Computed values

With PET-MAD-S 1.6 (machine-learned potential), we obtain for cubic PdAl (space group No. 198) (+2% biaxial strain in the (001) plane) (remark: without LO-TO splitting) a highest optical phonon frequency at Γ of 316 cm^-1.

With PET-OMAD-S (machine-learned potential), we obtain for monoclinic ordered VSi₀.₅Ge₀.₅ (space group No. 4) a Hill shear modulus of 79.81 GPa, a Young's modulus (Voigt–Reuss–Hill average) of 207.2 GPa, a highest zone-center phonon frequency of the computed cell of 439.4 cm^-1, an enthalpy of mixing ΔH_mix from the P213 end members VGe and VSi of 6.463 meV/atom, a ν_VRH of 0.298 and a longitudinal sound speed in the polycrystalline material of 6.660 km/s.

With HSE, we obtain for rhombohedral Sr₃Sc₄O₉ (space group No. 166) a theoretical band gap of 4.14 eV.

Calculations on ZrSc (space group Pmma) (1 + 1 superlattice) with r²SCAN yield an electronic DOS in a window of about ±0.4 eV centered on the Fermi energy of 1.270 states/eV per atom, a direction-averaged Drude plasma frequency of 3.166 eV and a ρ × λ (directional average) of 14.86 10⁻¹⁶ Ω m².

Calculations on trigonal AuAgCl₆ (space group No. 149) with r2SCAN+SOC yield a V/N of 23.7 Å³/atom.

Calculations on tetragonal Li₂CdSnS₄ (space group No. 121) (+3% biaxial strain in the (001) plane) with GGA-PBEsol yield an elastic strain energy of 6.180 meV/atom and an average in-plane stress (σ_xx + σ_yy)/2 (tensile > 0) of 1.441 GPa.

Calculations on SrSe4 (space group C2/c) with HISS yield a V/N of 28.9 Å³/atom.

With vdW-DF2, we obtain for rhombohedral Ba₂OsBiO₆ (space group No. 148) (at 6 GPa) (remark: not the ground state) a theoretical band gap of 0.28 eV.

Calculations on rocksalt hafnium mononitride (-0.8% uniaxial strain along [111]) with vdW-DF3-opt1 yield an electronic DOS in a window of about ±0.2 eV centered on the Fermi energy of 0.299 states/eV per atom, an average electron speed at the Fermi level of 10.94 10⁵ m/s, an elastic strain energy of 0.685 meV/atom and an axial stress under uniaxial loading (tensile positive) of -2.446 GPa.

Calculations on orthorhombic Sc₃Sb₂Se (space group No. 71) with r²SCAN yield a longest center-to-vertex distance in the Se coordination polyhedron of 2.885 Å.

With N12, we obtain for orthorhombic CsAgO₂ (space group No. 47) a lowest ω_opt(Γ) (< 0 if imaginary) of -28.08 cm^-1.

With r2SCAN+SOC, we obtain for monoclinic K₄AuICl₂ (space group No. 10) an average electron effective mass of 0.62 m0.

With SevenNet-l3i5 (machine-learned potential), we obtain for monoclinic Mg₃SOSe (space group No. 9) a formation energy per atom of -1.64 eV per atom.

With r2SCAN+D3(BJ)-ATM, we obtain for orthorhombic Mg₂ZnCdPt₂O₈ (space group No. 44) a theoretical direct gap E_g,dir of 1.403 eV.

Calculations on La4Fe2Zn2BC (space group I4/mmm) with MACE-MPA-0 (machine-learned potential) yield a lowest ω_opt(Γ) (< 0 if imaginary) of -55.57 cm^-1.

With DD-RSH-CAM, we obtain for SbI3Br2Cl6 (space group P-1) (at 6 GPa) a theoretical direct gap E_g,dir of 2.234 eV.